First-principles data

| Compound | System | Functional | Remark | Result |
|---|---|---|---|---|
| the aqueous oxidation of the Si-Si bond of SiH2(OH)-SiH(SiH3)2 (a cluster model of silicon) by HO2⁻ | 3 further explicit waters, etchant at 1 mol/L, multistep oxidation | ωB97M-V/C-PCM//B3LYP-D4 | this method missed its lab check | Gibbs free energy of association of the separated reactants into the reactant complex at 25 °C -13.9 kJ/mol; Gibbs energy of activation Δ‡G for TS1 measured from the isolated reactants (formation of the Si-O bond, 25 °C) 13.5 kJ/mol; ΔG(INT) vs. separated reactants (adduct, 25 °C) -12.6 kJ/mol; free energy of the second transition state (Si–O bond forming, Si–Si and O–O bonds breaking, hydrogen transfer) with respect to the isolated reactants at 25 °C -1.8 kJ/mol; G(product complex) − G(separated reactants) at 25 °C -526.8 kJ/mol |
| the aqueous cleavage of the Si-N bond of Si(NH2)2F-NHSiH3 (a cluster model of silicon nitride) by F⁻ | 1 further explicit water, etchant at 1 mol/L, associative path | LC-ωPBE-D3(BJ)/SMD//B3LYP-D4 | this method missed its lab check; with so few waters the separated reactants lie too high, so the etchant seems too reactive | Gibbs free energy of association of the separated reactants into the reactant complex at 25 °C 16.1 kJ/mol; Gibbs energy of activation Δ‡G for TS1 measured from the isolated reactants (formation of the Si-F bond, 25 °C) 32.4 kJ/mol; ΔG(INT) vs. separated reactants (adduct, 25 °C) -17.8 kJ/mol; ΔG(TS2, Si–N cleavage + H transfer) vs. separated reactants at 25 °C 74.1 kJ/mol; G(product complex) − G(separated reactants) at 25 °C -33.0 kJ/mol |
| Si–Si bond oxidation in SiH2(OH)-Si(OH)3 (Si cluster model) by aqueous HO2⁻ | 3 further explicit waters, etchant at 1 mol/L, multistep oxidation | r2SCAN-D4/SMD//B3LYP-D4 | this method missed its lab check | Gibbs free energy of association of the separated reactants into the reactant complex at 25 °C -27.0 kJ/mol; free energy of TS1 (Si–O formation with H transfer) relative to the isolated reactants at 25 °C -6.9 kJ/mol; ΔG(INT) vs. separated reactants (adduct, 25 °C) -19.3 kJ/mol; free energy of the second transition state (Si–O bond forming, Si–Si and O–O bonds breaking, hydrogen transfer) with respect to the isolated reactants at 25 °C -12.8 kJ/mol; G(product complex) − G(separated reactants) at 25 °C -599.7 kJ/mol |
| aqueous oxidation of the Ge-Si bond of Ge(SiH3)(OH)2-SiH3 (a cluster model of SiGe) by peracetic acid with HF | 3 further explicit waters, etchant at 1 mol/L, its parts already together, multistep oxidation | PBE0-D3(BJ)/SMD//B3LYP-D4 | this method missed its lab check | Gibbs free energy of association of the separated reactants into the reactant complex at 25 °C 16.1 kJ/mol; Gibbs energy of activation Δ‡G for TS1 measured from the isolated reactants (formation of the Si-O bond, 25 °C) 76.1 kJ/mol; ΔG (separated reactants → intermediate, bond uncleaved, T = 25 °C) 62.2 kJ/mol; Gibbs energy of the second transition state relative to the separated reactants (Ge-O forms, Ge-Si breaks, O-O breaks and H transfer, 25 °C) 65.1 kJ/mol; G(product complex) − G(separated reactants) at 25 °C -431.5 kJ/mol |
| Si–O bond cleavage in Si(OH)3-OSi(OH)F2 (a cluster model of SiO2) by HF in aqueous solution | 3 further explicit waters, etchant at 1 mol/L, associative path | PBE0-D3(BJ)/SMD//B3LYP-D4 | this method missed its lab check | Gibbs free energy of association of the separated reactants into the reactant complex at 25 °C 0.9 kJ/mol; free energy of activation from the separated reactants to the first transition state at 25 °C (Si–F bond formation with 2 hydrogen transfers) 37.0 kJ/mol; ΔG(INT) vs. separated reactants (adduct, 25 °C) 22.7 kJ/mol; ΔG(TS2, Si–O cleavage + H transfer) vs. separated reactants at 25 °C 36.2 kJ/mol; G(product complex) − G(separated reactants) at 25 °C -5.1 kJ/mol |
| HF-induced Si–N scission of Si(OSiH3)2(OH)-NHSiH3 (SiON cluster model) in water | 3 further explicit waters, etchant at 1 mol/L, associative path | r2SCAN-D4/SMD//B3LYP-D4 | this method missed its lab check | Gibbs free energy of association of the separated reactants into the reactant complex at 25 °C 21.6 kJ/mol; free energy of TS1 (Si–F formation with H transfer) relative to the isolated reactants at 25 °C 47.9 kJ/mol; free energy of intermediate 1 (adduct) at 25 °C with respect to the separated reactants 39.0 kJ/mol; relative free energy at 25 °C of the adduct formed as the second intermediate, with the sum of the isolated reactants set to zero -1.0 kJ/mol; Gibbs free energy of TS3 (Si-N bond cleavage) relative to the separated reactants at 25 °C 0.4 kJ/mol; G(product complex) − G(separated reactants) at 25 °C -24.7 kJ/mol |
| the aqueous cleavage of the Si-H bond of SiH(GeH3)2-H (a cluster model of SiGe) by HF | 3 further explicit waters, etchant at 1 mol/L, associative path | PBE0-D3(BJ)/SMD//B3LYP-D4 | this method missed its lab check | Gibbs free energy of association of the separated reactants into the reactant complex at 25 °C 27.2 kJ/mol; ΔG(INT) vs. separated reactants (adduct, 25 °C) 75.7 kJ/mol; Gibbs free energy of TS2 (Si–H bond cleavage with H transfer) relative to the separated reactants at 25 °C 79.8 kJ/mol; G(product complex) − G(separated reactants) at 25 °C -18.0 kJ/mol |
| aqueous cleavage of the Si-O bond of Si(CH3)3-OSi(OH)3 (a cluster model of a silylated oxide or low-k film) by water (helped by H3PO4) | 3 further explicit waters, etchant at 1 mol/L, direct path with no adduct | ωB97M-V/SMD//B3LYP-D4 | this method missed its lab check | Gibbs free energy of association of the separated reactants into the reactant complex at 25 °C 31.6 kJ/mol; activation free energy with respect to the isolated reactants at 25 °C (Si–O scission with new Si–O bond formation and 2 H transfers) 94.2 kJ/mol; G(product complex) − G(separated reactants) at 25 °C 22.9 kJ/mol |
| F⁻-induced Si–N bond scission in Si(NHSiH3)2F-NHSiH3 (a cluster representing silicon nitride) in water | 3 further explicit waters, etchant at 1 mol/L, associative path | PBE0-D3(BJ)/SMD//B3LYP-D4 | this method missed its lab check | Gibbs free energy of association of the separated reactants into the reactant complex at 25 °C 22.8 kJ/mol; free energy of TS1 (Si–O formation with H transfer) relative to the isolated reactants at 25 °C 71.2 kJ/mol; free energy of intermediate 1 (adduct) at 25 °C with respect to the separated reactants 43.6 kJ/mol; free energy at 25 °C of the second activated complex (2 hydrogen transfers) relative to the sum of the individual reactant free energies 70.3 kJ/mol; relative free energy at 25 °C of the adduct formed as the second intermediate, with the sum of the isolated reactants set to zero 36.4 kJ/mol; ΔG(TS3, Si–F formation) vs. separated reactants at 25 °C 90.3 kJ/mol |
| aqueous cleavage of the Ge-H bond of GeH(GeH3)2-H (a cluster model of germanium) by HF with HCl | 3 further explicit waters, etchant at 1 mol/L, its parts already together, direct path with no adduct | ωB97M-V/C-PCM//B3LYP-D4 | this method missed its lab check | Gibbs free energy of association of the separated reactants into the reactant complex at 25 °C 55.9 kJ/mol; Gibbs energy of activation Δ‡G from separated reactants (germanium–fluorine bond formation, germanium–hydrogen bond cleavage and 3 hydrogen transfers, T = 25 °C) 131.1 kJ/mol; G(product complex) − G(separated reactants) at 25 °C 32.7 kJ/mol |
| HF2⁻ attack on Si(GeH3)2F–H (molecular model of SiGe) in water with rupture of the Si–H bond | 3 further explicit waters, etchant at 1 mol/L, associative path | LC-ωPBE-D3(BJ)/SMD//B3LYP-D4 | this method missed its lab check | Gibbs free energy of association of the separated reactants into the reactant complex at 25 °C 25.0 kJ/mol; free energy of intermediate 1 (adduct) at 25 °C with respect to the separated reactants 17.7 kJ/mol; Gibbs free energy ΔG at 25 °C of the second transition state, in which the Si–F bond forms and hydrogen is transferred, referenced to infinitely separated reactants 70.0 kJ/mol; relative free energy at 25 °C of the adduct formed as the second intermediate, with the sum of the isolated reactants set to zero 65.2 kJ/mol; Gibbs energy of the third transition state relative to the separated reactants (Si-H breaks and H transfer, 25 °C) 75.3 kJ/mol; G(product complex) − G(separated reactants) at 25 °C -76.9 kJ/mol |
| the aqueous cleavage of the Si-N bond of Si(NH2)(OH)2-NHSiH3 (a cluster model of silicon nitride) by HF | 3 further explicit waters, etchant at 1 mol/L, associative path | ωB97M-V/SMD//B3LYP-D4 | this method missed its lab check | Gibbs free energy of association of the separated reactants into the reactant complex at 25 °C -0.3 kJ/mol; Gibbs energy of activation Δ‡G for TS1 measured from the isolated reactants (formation of the Si-F bond, 25 °C) 15.7 kJ/mol; free energy of intermediate 1 (adduct) at 25 °C with respect to the separated reactants -46.8 kJ/mol; relative free energy at 25 °C of the adduct formed as the second intermediate, with the sum of the isolated reactants set to zero 14.7 kJ/mol; G_rel of the 3rd intermediate (adduct, T = 25 °C, zero at isolated reactants) -9.6 kJ/mol; ΔG_TS4 relative to the sum of the isolated reactants (Si-N scission, T = 25 °C) -2.0 kJ/mol |
| Si-N hydrolysis of Si(OSiH3)2(OH)-NHSiH3 (SiON cluster model) by H2O(l) | 3 further explicit waters, in pure water, associative path | ωB97M-V/SMD//B3LYP-D4 | this method missed its lab check | Gibbs free energy of association of the separated reactants into the reactant complex at 25 °C 11.5 kJ/mol; Gibbs energy of activation Δ‡G for TS1 measured from the isolated reactants (formation of the Si-O bond, 25 °C) 48.6 kJ/mol; free energy of intermediate 1 (adduct) at 25 °C with respect to the separated reactants 47.8 kJ/mol; relative free energy at 25 °C of the adduct formed as the second intermediate, with the sum of the isolated reactants set to zero 83.1 kJ/mol; G_rel of the 3rd intermediate (adduct, T = 25 °C, zero at isolated reactants) 22.3 kJ/mol; G(product complex) − G(separated reactants) at 25 °C -15.0 kJ/mol |
| aqueous cleavage of the Zn-O bond of Zn(OH)(H2O)2-OIn(OH)2(H2O) (a cluster model of an oxide of In, Ga, Zn or Sn, such as IGZO or ITO) by water | 3 further explicit waters, in pure water, hydrolysis | PBE0-D3(BJ)/SMD//B3LYP-D4 | this method missed its lab check; includes the metal's uptake of water; the metal may hold too few waters; forms with a further bridge, which can be much lower, were left out | Gibbs free energy of association of the separated reactants into the reactant complex at 25 °C -13.5 kJ/mol; transition-state Gibbs energy with respect to the separated reactants (Zn–O scission, 25 °C) 28.3 kJ/mol; G(product complex) − G(separated reactants) at 25 °C -0.2 kJ/mol |
| Ta–N bond scission by HF(aq) in the TaO(OH)2-NHTaO(OH)2 cluster model of an oxidized Ta nitride surface | 3 further explicit waters, etchant at 1 mol/L, a path on which the metal first binds the new group | ωB97M-V/C-PCM//B3LYP-D4 | this method missed its lab check; includes the metal's uptake of water; the metal may hold too few waters; forms with a further bridge, which can be much lower, were left out | Gibbs free energy of association of the separated reactants into the reactant complex at 25 °C -98.9 kJ/mol; free energy of TS1 (Ta–F formation with H transfer) relative to the isolated reactants at 25 °C 18.2 kJ/mol; relative Gibbs energy ΔG of the intermediate (bond uncleaved, incoming non-water group bound to the metal, 25 °C, separated reactants as zero) -119.1 kJ/mol; ΔG‡(TS2) with respect to the separated reactants for Ta–N bond scission at 25 °C 53.4 kJ/mol; G(product complex) − G(separated reactants) at 25 °C -218.1 kJ/mol |
| reaction of Si(NH2)2F-NHSiH3 (SiN cluster model) with liquid water to break the Si-N bond | 1 further explicit water, in pure water, associative path | ωB97M-V/SMD//B3LYP-D4 | this method missed its lab check | Gibbs free energy of association of the separated reactants into the reactant complex at 25 °C 18.2 kJ/mol; free energy of activation from the separated reactants to the first transition state at 25 °C (Si–O bond formation with 2 hydrogen transfers) 74.1 kJ/mol; free energy of intermediate 1 (adduct) at 25 °C with respect to the separated reactants -27.6 kJ/mol; relative free energy at 25 °C of the adduct formed as the second intermediate, with the sum of the isolated reactants set to zero 43.4 kJ/mol; G_rel of the 3rd intermediate (adduct, T = 25 °C, zero at isolated reactants) 23.1 kJ/mol; ΔG_TS4 relative to the sum of the isolated reactants (Si-N scission, T = 25 °C) 31.8 kJ/mol |
| joint attack of HF and H3O⁺ in water that cleaves the Si–O bond of Si(OH)3-OGe(OH)3 (a molecular model of SiGe oxide) | 3 further explicit waters, etchant at 1 mol/L, its parts already together, associative path | PBE0-D3(BJ)/SMD//B3LYP-D4 | this method missed its lab check | Gibbs free energy of association of the separated reactants into the reactant complex at 25 °C 9.2 kJ/mol; free energy of TS1 (Si–F formation with H transfer) relative to the isolated reactants at 25 °C 55.7 kJ/mol; free energy of intermediate 1 (adduct) at 25 °C with respect to the separated reactants 27.9 kJ/mol; relative free energy at 25 °C of the adduct formed as the second intermediate, with the sum of the isolated reactants set to zero 21.2 kJ/mol; Gibbs free energy of TS3 (Si-O bond cleavage) relative to the separated reactants at 25 °C 31.7 kJ/mol; G(product complex) − G(separated reactants) at 25 °C -0.5 kJ/mol |
| oxidative attack of aqueous H2O2, together with NH3, on the Ge–Si bond of the SiGe model cluster GeH2(SiH3)-SiH3 | 3 further explicit waters, etchant at 1 mol/L, its parts already together, multistep oxidation | LC-ωPBE-D3(BJ)/SMD//B3LYP-D4 | this method missed its lab check | Gibbs free energy of association of the separated reactants into the reactant complex at 25 °C 27.9 kJ/mol; Gibbs energy of activation Δ‡G for TS1 measured from the isolated reactants (formation of the Si-O bond, 25 °C) 60.3 kJ/mol; Gibbs free energy change from the isolated reactants to the first intermediate, in which the bond remains intact, at 25 °C 55.3 kJ/mol; ΔG‡(TS2) with respect to the separated reactants for Ge–Si bond scission at 25 °C 100.1 kJ/mol; Gibbs energy of the second reaction intermediate referenced to the infinitely separated reactants (after bond scission, with no group in its place, 25 °C) 74.8 kJ/mol; G(product complex) − G(separated reactants) at 25 °C -385.5 kJ/mol |
| the aqueous cleavage of the Si-O bond of SiF3-OB(OH)2 (a cluster model of borosilicate glass) by HF2⁻ | 3 further explicit waters, etchant at 1 mol/L, associative path | PBE0-D3(BJ)/SMD//B3LYP-D4 | this method missed its lab check | Gibbs free energy of association of the separated reactants into the reactant complex at 25 °C 18.8 kJ/mol; free energy of intermediate 1 (adduct) at 25 °C with respect to the separated reactants -27.4 kJ/mol; Gibbs free energy ΔG at 25 °C of the second transition state, in which the Si–O bond forms and hydrogen is transferred, referenced to infinitely separated reactants -2.4 kJ/mol; relative free energy at 25 °C of the adduct formed as the second intermediate, with the sum of the isolated reactants set to zero -16.9 kJ/mol; ΔG(separated reactants → TS3) at 25 °C with 2 H transfers in TS3 -13.6 kJ/mol; G_rel of the 3rd intermediate (adduct, T = 25 °C, zero at isolated reactants) -14.7 kJ/mol |
| the aqueous cleavage of the Ge-H bond of GeH(GeH3)2-H (a cluster model of germanium) by F⁻ | 1 further explicit water, etchant at 1 mol/L, direct path with no adduct | r2SCAN-D4/SMD//B3LYP-D4 | this method missed its lab check; with so few waters the separated reactants lie too high, so the etchant seems too reactive | Gibbs free energy of association of the separated reactants into the reactant complex at 25 °C 24.2 kJ/mol; ΔG(separated reactants → TS) at 25 °C for Ge–H rupture accompanied by Ge–F formation and H transfer 135.8 kJ/mol; G(product complex) − G(separated reactants) at 25 °C 25.9 kJ/mol |
| cleavage of the Zr-N bond by aqueous F⁻ in the Zr(OH)3-NH2 cluster model of an oxidized Zr nitride surface | 3 further explicit waters, etchant at 1 mol/L, a path on which the metal first binds the new group | PBE0-D3(BJ)/SMD//B3LYP-D4 | this method missed its lab check; includes the metal's uptake of water; the metal may hold too few waters | Gibbs free energy of association of the separated reactants into the reactant complex at 25 °C -65.4 kJ/mol; Gibbs energy of activation Δ‡G for TS1 measured from the isolated reactants (formation of the Zr-F bond, 25 °C) -34.6 kJ/mol; relative Gibbs energy ΔG of the intermediate (bond uncleaved, incoming non-water group bound to the metal, 25 °C, separated reactants as zero) -93.3 kJ/mol; ΔG‡(TS2) with respect to the separated reactants for Zr–N bond scission at 25 °C -58.1 kJ/mol; G(product complex) − G(separated reactants) at 25 °C -81.5 kJ/mol |
| the aqueous cleavage of the Si-C bond of Si(OH)3-CH=CH2 (a cluster model of a low-k film, as made or after a plasma) by water | 3 further explicit waters, in pure water, direct path with no adduct | ωB97M-V/SMD//B3LYP-D4 | this method missed its lab check | Gibbs free energy of association of the separated reactants into the reactant complex at 25 °C 14.6 kJ/mol; Gibbs energy of the transition state relative to the separated reactants (Si-O forms, Si-C breaks and 4 H transfers, 25 °C) 166.1 kJ/mol; G(product complex) − G(separated reactants) at 25 °C -77.1 kJ/mol |
| aqueous cleavage of the Si-Cl bond of Si(OSiH3)(OH)2-Cl (a cluster model of SiO2 with leftover Cl) by water | 3 further explicit waters, in pure water, direct path with no adduct | PBE0-D3(BJ)/SMD//B3LYP-D4 | this method missed its lab check | Gibbs free energy of association of the separated reactants into the reactant complex at 25 °C 2.1 kJ/mol; transition-state free energy relative to infinitely separated reactants at 25 °C (Si–O bond forms as Si–Cl bond breaks, with H transfer) 43.9 kJ/mol; G(product complex) − G(separated reactants) at 25 °C -27.1 kJ/mol |
| the aqueous cleavage of the Ga-Sb bond of GaCl2(H2O)-SbH2 (a cluster model of GaSb) by acid hydrolysis with H3O⁺ | 3 further explicit waters, etchant at 1 mol/L, hydrolysis | ωB97M-V/SMD//B3LYP-D4 | this method missed its lab check; includes the metal's uptake of water; the metal may hold too few waters | Gibbs free energy of association of the separated reactants into the reactant complex at 25 °C 25.2 kJ/mol; Gibbs energy of the first transition state relative to the separated reactants (2 H transfers, 25 °C) 90.8 kJ/mol; G_INT − ΣG(isolated reactants) at 25 °C for the intact-bond intermediate with nothing new on the metal apart from water 57.0 kJ/mol; ΔG‡(TS2) with respect to the separated reactants for Ga–Sb bond scission at 25 °C 74.2 kJ/mol; G(product complex) − G(separated reactants) at 25 °C 29.6 kJ/mol |